crystal & space group & system & theory & remark & average electron effective mass [m_0] \\
\hline
ZnIn$_4$P$_4$S & R3m & - & WC & - & 0.06 \\
Mg$_2$SeI$_2$ & R-3m & free-standing 2D crystal, 2L & rev-vdW-DF2 & - & 0.32 \\
Mo$_3$S$_5$Te & Cm & - & HISS & - & 0.58 \\
MgMoN2 & P63/mmc & - & DFT (PBEsol) & - & 0.59 \\
As$_2$O$_3$ (arsenious oxide) & C2 & free-standing 2D crystal, 2L & DFT (LDA) & - & 1.98 \\
HfPt$_4$S$_4$Se$_6$ & Cm & free-standing 2D crystal, 2L & rVV10 & - & 0.57 \\
Cs$_2$I$_3$BrF$_2$ & I4mm & - & DFT (LDA) & - & 0.32 \\
CaMgSbI & R-3m & sheet, 2 layers & r2SCAN+D3(BJ)-ATM+SOC & - & 0.27 \\
Rb4TeSSe4 & Cm & - & DFT (PBEsol) & - & 0.51 \\
MgAlInTe$_4$ & Ama2 & - & MGGAC & doubtful & 0.45 \\
WMo$_2$Se$_4$Te$_2$ & Cm & free-standing 2D crystal, thickness 1 layer & r2SCAN+D3(BJ) & - & 0.52 \\
NaCu$_3$ZrTeSeS$_2$ & Cm & - & mBJ & - & 1.26 \\
HfGeO$_4$ (hafnium germanate) & P2$_1$/c & - & DFT (r2SCAN) & - & 0.45 \\
HgPtCl$_6$ & C2/m & - & DFT (r2SCAN) & doubtful & 2.06 \\
AlB$_7$Sb$_8$ & Imm2 & - & HSEsol & - & 0.23 \\
Y$_3$In$_3$SeS$_5$ & Cm & - & DFT (LDA) & doubtful & 0.37 \\
SiSbTe3 & R-3 & - & r2SCAN+D3(BJ) & - & 0.14 \\
RbScO2 & I-42d & - & HISS & - & 0.45 \\
Li$_2$TeF$_6$ & P312 & - & DFT (PBEsol) & - & 1.54 \\
LaScO$_3$ (lanthanum scandium oxide) & P-6m2 & - & DFT (LDA) & - & 0.52 \\
Sc$_2$CrH$_6$ & Fm-3m & - & HISS & - & 0.55 \\
Sr4SiGeF16 & C2/m & - & DFT (r2SCAN) & - & 0.79 \\
Na$_5$AuBr$_3$Cl & Cm & - & SOGGA & doubtful & 0.63 \\
KNaSrCaBr$_6$ & R3 & - & mTASK & doubtful & 2.83 \\